Simulation summary

Compound, Case, Functional, Remark, Lower bound of the base-10 logarithm of the relative uptake rate on bare silicon versus dried SiO2 at 500 °C, Lower bound of the base-10 logarithm of the relative uptake rate on bare silicon versus dried SiO2 at 600 °C, Upper limit at 500 °C of the common logarithm of the rate of uptake on the bare silicon surface normalized to that on dried SiO2, Upper limit at 600 °C of the common logarithm of the rate of uptake on the bare silicon surface normalized to that on dried SiO2
"bare Si(100), with buckled dimers (p(2×2)) versus dried amorphous SiO2, with strained, exposed Si and 1.4 free OH per nm²", "initial uptake of Si2H6 with no inhibitor, at 10 Pa precursor", transition-state theory on HSE06-D3(BJ)//r²SCAN+rVV10 (no better than guessing on published processes), "r2SCAN+rVV10 missed its lab check on sticking probabilities; first steps on ideal surfaces, not a film's selectivity; one patch of a glass that a learned potential made; the limits are for a further step that takes 1 s or no time; the slab has a lower form; this approach missed its lab check on selectivity; uptake on dried SiO2 may be too low", 2.0, 1.2, 5.2, 6.1